| formula | system | functional | remark | result |
|---|---|---|---|---|
| Y in place of Hf paired with a vacancy of O at the head-to-tail 90° domain wall on (011) in polar orthorhombic (Pca21) HfO2 | a twin that exchanges b and c, by the operation (a,c,b), charge +1, defect at (0, 0, 0) and (0.25, -0.25, -0.25) of the non-polar parent's cell, 3-fold O site, one defect per 74 Å² of wall | PBEsol on r2SCAN+rVV10 geometries | not checked against measurements; the periodic cell distorts the wall's potential step; the wall slides freely from some places; uncorrected for its images' field, which can attract the wall | defect–wall interaction energy, with attraction counted as positive 0.664 eV |
| Zr substituting for Hf at the 180° domain wall on (010) in ferroelectric orthorhombic (Pca2_1) Hf0.5Zr0.5O2 | with the tetragonal pattern kept and the polar layers in register, cations ordered in planes that alternate along c, at +1% biaxial strain across the polar axis, charge 0, defect at (0, 0, 0) of the non-polar parent's cell, one defect per 53 Å² of wall | HSE06 on r2SCAN+rVV10 geometries | not checked against measurements | defect–wall interaction energy, with attraction counted as positive 0.016 eV; absolute energy difference between the two domains 0.001 eV |